| crystal | symmetry | system | expt. | theory | remark | result |
|---|---|---|---|---|---|---|
| Sr2La4Sn3O2 | I4/mmm | (101) surface, 9.7 Å film | - | r2SCAN | - | conduction band minimum below the vacuum level 2.36 eV |
| SnV2Ti | P42/mmc, no. 131 | neutral antisite vanadium on the Ti sublattice, 32-atom cell | - | PBEsol | - | near-Fermi-level density of states (DOS, window half-width ≈ 0.4 eV) 1.354 states/eV per atom |
| stannite CZGeS | I-42m, no. 121 | substitutional W impurity at the Ge site (W_Ge), 1 in 4 | undoped Cu2ZnGeS4 (stannite, I-42m): band gap 2.25 eV (300 K, direct) | r2SCAN | - | calculated largest energy gap near the Fermi level 0.210 eV; calculated highest occupied to lowest unoccupied eigenvalue gap 0.210 eV |
| SrHN | Pnma, no. 62 | (010) facet, 7.8 Å film | - | HSE12 | - | calculated bandgap energy 2.50 eV |
| NbTaN2 | P321, no. 150 | - | - | r2SCAN | - | lattice parameter a 5.211 Å; length of lattice vector c 5.821 Å |
| InZnBa | C2/m, no. 12 | - | - | LDA | doubtful: it includes the strain energy of another functional's geometry | enthalpy of formation -0.35 eV per atom |
| Zn6PdSc2 | C2/m, no. 12 | (110) facet, 9.5 Å film | - | HSE06 | - | near-Fermi-level density of states (DOS, window half-width ≈ 0.2 eV) 0.375 states/eV per atom |
| Rh5VTi6 | C2/m, no. 12 | substitutional Au impurity at the Rh site (Au_Rh) (next to 4 Rh, 8 Ti and 2 V), 1 in 15 | - | mBEEF | doubtful: it includes the strain energy of another functional's geometry | ΔE_sub 1.29 eV |
| rhombohedral barium metatitanate | - | substitutional Cr impurity at the Ti site (Cr_Ti), 1 in 9 | - | r2SCAN+rVV10 | - | total magnetic moment per cell 2 μ_B; largest single-site spin moment (m_max) 1.784 μ_B |
| GeSi11 | P31m, no. 157 | substitutional Sb impurity at the Si site (Sb_Si) (site 5 of 5), 1 in 66 | - | LDA | doubtful: it includes the strain energy of another functional's geometry | ΔE_sub 0.82 eV |
| Pt4Ru5 | I4/mmm, no. 139 | (001) facet, 7.6 Å film | - | r2SCAN | doubtful | near-Fermi-level density of states (DOS, window half-width ≈ 0.2 eV) 1.097 states/eV per atom |
| CsHgAlF6 | P312 | neutral F vacancy, 27-atom cell, from the pure elements | - | HSE06 | - | formation energy E_f 3.80 eV |
| Zr5Sc3N8 | R-3m, no. 166 | neutral Zr vacancy defect (v_Zr) (site 2 of 3), 32-atom cell, from the pure elements | - | MACE-MPA-0 (machine-learned potential) | - | formation energy E_f 3.68 eV |
| In2Rh4LaCa | P-6m2, no. 187 | - | - | PET-OMAD-S (machine-learned potential) | - | lowest zone-centre optic mode frequency (negative when imaginary) 47.28 1/cm |
| Ga5In2GeP2Sb6 | P1, no. 1 | close pair | - | r2SCAN+SOC | - | near-Fermi-level density of states (DOS, window half-width ≈ 0.4 eV) 0.095 states/eV per atom |
| YbBi2O4Br | P4/mmm | neutral Bi-on-Yb antisite, 32-atom cell, from the pure elements | - | PBEsol | doubtful: the result may have an error that comes from the set-up or the analysis | formation energy E_f 2.48 eV |